We ran r2SCAN+rVV10 on Cs2RbRuCl6 (cesium rubidium ruthenium chloride) (Fm-3m) and found that its mean Bader basin volume V_Bader of Cs is 40.6 Å³, its mean Bader basin volume V_Bader of Rb is 24.6 Å³, its mean Bader basin volume V_Bader of Ru is 13.2 Å³ and its mean Bader basin volume V_Bader of Cl is 32.1 Å³. When Na4Rh3VS8 (R-3m) is calculated with DFT-r2SCAN, the mean Bader basin volume V_Bader of Na is 9.0 Å³, the mean Bader basin volume V_Bader of Rh is 14.3 Å³, the mean Bader basin volume V_Bader of V is 9.8 Å³ and the mean Bader basin volume V_Bader of S is 24.5 Å³. When Y3As2 (yttrium arsenide) (Pnma) is calculated with r2SCAN+rVV10, the mean Bader basin volume V_Bader of Y is 18.8 Å³ and the mean Bader basin volume V_Bader of As is 34.0 Å³. We ran DFT-r2SCAN on PaU2S6 (protactinium uranium sulfide) (Immm) and found that its mean Bader basin volume V_Bader of Pa is 18.6 Å³, its mean Bader basin volume V_Bader of U is 19.7 Å³ and its mean Bader basin volume V_Bader of S is 25.2 Å³. When RbPuAu2Sb2 (rubidium plutonium gold antimonide) (P-3m1) is calculated with r2SCAN+rVV10, the mean Bader basin volume V_Bader of Rb is 29.4 Å³, the mean Bader basin volume V_Bader of Pu is 21.7 Å³, the mean Bader basin volume V_Bader of Au is 28.5 Å³ and the mean Bader basin volume V_Bader of Sb is 33.6 Å³. We ran DFT-r2SCAN on Na4Ce3YS8 (sodium cerium yttrium sulfide) (R-3m) and found that its mean Bader basin volume V_Bader of Na is 9.7 Å³, its mean Bader basin volume V_Bader of Ce is 20.2 Å³, its mean Bader basin volume V_Bader of Y is 14.8 Å³ and its mean Bader basin volume V_Bader of S is 34.5 Å³. We ran DFT-r2SCAN on Co4Ni15Ge (cobalt nickel germanide) (P4/mmm) and found that its mean Bader basin volume V_Bader of Co is 10.4 Å³, its mean Bader basin volume V_Bader of Ni is 10.7 Å³ and its mean Bader basin volume V_Bader of Ge is 12.4 Å³. We ran r2SCAN+U on LiAgCoF6 (lithium silver cobalt fluoride) (C2/c) and found that its mean Bader basin volume V_Bader of Li is 2.8 Å³, its mean Bader basin volume V_Bader of Ag is 15.3 Å³, its mean Bader basin volume V_Bader of Co is 7.2 Å³ and its mean Bader basin volume V_Bader of F is 13.6 Å³. We ran DFT-r2SCAN on ZrNb3S6 (zirconium niobium sulfide) (P6_322) and found that its mean Bader basin volume V_Bader of Zr is 14.3 Å³, its mean Bader basin volume V_Bader of Nb is 13.4 Å³ and its mean Bader basin volume V_Bader of S is 22.9 Å³. We ran DFT-r2SCAN on La2CeAu2Zn2Si4 (Immm) and found that its mean Bader basin volume V_Bader of La is 21.9 Å³, its mean Bader basin volume V_Bader of Ce is 21.2 Å³, its mean Bader basin volume V_Bader of Au is 26.7 Å³, its mean Bader basin volume V_Bader of Zn is 15.6 Å³ and its mean Bader basin volume V_Bader of Si is 20.1 Å³. We ran DFT-r2SCAN on Li4Y3PaSe8 (R-3m) and found that its mean Bader basin volume V_Bader of Li is 4.1 Å³, its mean Bader basin volume V_Bader of Y is 15.2 Å³, its mean Bader basin volume V_Bader of Pa is 21.7 Å³ and its mean Bader basin volume V_Bader of Se is 36.2 Å³. We ran DFT-r2SCAN on La4InGe (P21/m) and found that its mean Bader basin volume V_Bader of La is 28.7 Å³, its mean Bader basin volume V_Bader of In is 42.5 Å³ and its mean Bader basin volume V_Bader of Ge is 34.5 Å³.